DFT results

ordered Mn$_3$Si$_{1.5}$Ge$_{0.5}$ in R3m, No. 160 was studied in SCAN+rVV10 (remark: doubtful: it includes the strain energy of another functional's geometry), where its energy of mixing ΔE$_{mix}$ (reference states: Mn$_3$Ge$_2$ and Mn$_3$Si$_2$, both in space group R$\bar{3}$m) equals 1.379 meV per atom.